crystal	symmetry	case	functional	remark	result	lab value
Zr₂PtNiSn₂ intermetallic	R3m	+1.5% uniaxial deformation along [1-100]	GGA-PBE	doubtful	electron band mass 0.89 m_e	-
ordered Ta₀.₅Nb₀.₅O₂	Cmmm	at 6 gigapascals	r2SCAN+rVV10	-	density of states within about 0.2 eV of the Fermi energy 0.419 states/eV per atom	-
altaite (lead telluride)	-	-	WC	-	calculated Eg (direct) 0.632 eV	smallest direct gap 0.32 eV (rocksalt, 300 K, direct)
indium gallium aluminum antimonide (In₃Ga₂AlSb₆)	Cm	ε_biax = +1.5% in the (001) plane	GGA-PBEsol	-	atomic volume 32.4 Å³/atom	-
Ga2LuAlO6	R3	+2% uniaxial strain along [0001]	r²SCAN	-	electron band mass 0.32 m_e	-
Ti2CoCu	P4/mmm	-	GGA-PBEsol	-	formation energy -0.23 eV/atom	-
copper antimony disulfide	Pnma	-	optB88-vdW	doubtful: it includes the strain energy of another functional's geometry	formation energy -0.36 eV/atom	formation enthalpy -119 kJ/mol (298 K, EMF)
InGaPAs	R3m	+2.4% biaxial strain in the (0001) plane	MACE-MPA-0 (machine-learned potential)	-	E_strained − E_unstrained 10.67 meV/atom; mean in-plane stress (negative in compression) 2.722 GPa	-